Simulation summary

hybrid DFT (HSE06) run on Ca substituting for Mo in free-standing monolayer 2H-MoS2 (remark: such sites, shapes and spins missed their lab check) finished: nearest-neighbour Ca–S distance in charge state -1 = 2.62 Å, net Bader charge of Ca in the -1 charge state = 1.35 e, nearest-neighbour Ca–S distance in charge state -2 = 2.62 Å, net Bader charge of Ca in the -2 charge state = 1.34 e
hybrid DFT (HSE06) run on 1T-hafnium disulphide in P-3m1, no. 164, Ca(Hf) finished: nearest-neighbour Ca–S distance, charge state 0 = 2.60 Å, Ca dopant offset from the lattice site at q = 0 = 0.75 Å, nearest-neighbour Ca–S distance, charge state -1 = 2.71 Å, Ca dopant offset from the lattice site at q = -1 = 0.02 Å, nearest-neighbour Ca–S distance, charge state -2 = 2.70 Å, Ca dopant offset from the lattice site at q = -2 = 0.00 Å